According to r2SCAN, the (111) surface of PbO [Im-3] has a surface energy per unit area of 0.23 J m⁻².